First-principles data

Compound & Space group & System & Functional & Remark & Result \\
\hline
GeSi5 & P-6m2 & Ga substituting for Si (site 2 of 5), 1 in 40 & GGA-PBEsol & doubtful: the moment doesn't fit the electron count, so bands are partly filled on this k-mesh & total magnetization of the cell 0.555 μB; maximum site-projected spin moment 0.042 μB \\
ZrSi₂O₆ & C2/c, no. 15 & substitutional As impurity at the O site (As_O) (site 3 of 3), substituted fraction x = 1/24 & r²SCAN-L & - & total magnetization of the cell 1 μB; maximum site-projected spin moment 0.394 μB \\
C-type Lu₂Si₂O₇ & - & substitutional Rh impurity at the Si site (Rh_Si), 25% Rh doping & GGA-PBEsol & - & total magnetization of the cell 1 μB; maximum site-projected spin moment 0.466 μB \\
Ca₂MgS₃ & P3̄m1, no. 164 & substitutional Sb impurity at the Mg site (Sb_Mg), substituted fraction x = 1/4 & N12 & doubtful: the moment doesn't fit the electron count, so bands are partly filled on this k-mesh & total magnetization of the cell 0.716 μB; maximum site-projected spin moment 0.122 μB \\
ZnSiO₃ & Ibam, no. 72 & substitutional Bi impurity at the Si site (Bi_Si), substituted fraction x = 1/8 & v2-sregTM & - & total magnetization of the cell 1.003 μB; maximum site-projected spin moment 0.197 μB \\
CaWO₄ & I4₁/a, no. 88 & substitutional Mn impurity at the W site (Mn_W), 25% Mn doping & r²SCAN & - & total magnetization of the cell 1 μB; maximum site-projected spin moment 0.827 μB \\
PbO & P2₁2₁2₁, no. 19 & substitutional In impurity at the Pb site (In_Pb) (site 2 of 2), substituted fraction x = 1/16 & vdW-DF2 & - & total magnetization of the cell 1 μB; maximum site-projected spin moment 0.422 μB \\
Fr₄AuCl₃ & Cmmm, no. 65 & neutral vacancy on the Au sublattice (V_Au), 32-atom host supercell & GGA-PBEsol & - & total magnetization of the cell 1 μB; maximum site-projected spin moment 0.020 μB \\
In₃GaSb₄ & P4̄m2, no. 115 & substitutional Ge impurity at the Ga site (Ge_Ga), substituted fraction x = 1/4 & LDA & doubtful & total magnetization of the cell 0.145 μB; maximum site-projected spin moment 0.022 μB \\
K₂ScTlCl₆ & R3, no. 146 & substitutional Ba impurity at the K site (Ba_K) (site 1 of 2), substituted fraction x = 1/8 & AM05 & - & total magnetization of the cell 1 μB; maximum site-projected spin moment 0.230 μB \\
NaBaIrH₆ & F4̄3m, no. 216 & substitutional Mn impurity at the Ir site (Mn_Ir), substituted fraction x = 1/4 & r²SCAN & - & total magnetization of the cell 2 μB; maximum site-projected spin moment 2.168 μB \\
MgZrIrCo & F4̄3m, no. 216 & substitutional Pt impurity at the Co site (Pt_Co), substituted fraction x = 1/8 & HSEsol & doubtful & total magnetization of the cell 1.802 μB \\
MgCd₅Te₆ & P4̄m2, no. 115 & substitutional P impurity at the Te site (P_Te) (site 1 of 3), substituted fraction x = 1/12 & BLYP & doubtful & total magnetization of the cell 0.369 μB; maximum site-projected spin moment 0.069 μB \\
BaAl₂S₂Se₂ & Cccm, no. 66 & substitutional As impurity at the Se site (As_Se), 25% As doping & WC & - & total magnetization of the cell 1 μB; maximum site-projected spin moment 0.308 μB \\
RuAgBi₂O₆ & R3, no. 146 & neutral interstitial F (Fᵢ), 30-atom host supercell & r²SCAN+D3(BJ) & - & total magnetization of the cell 8 μB; maximum site-projected spin moment 1.603 μB \\
NaF₃ & R3̄m, no. 166 & substitutional O impurity at the F site (O_F) (4-fold site), substituted fraction x = 1/24 & TM & - & total magnetization of the cell 0.999 μB; maximum site-projected spin moment 0.523 μB \\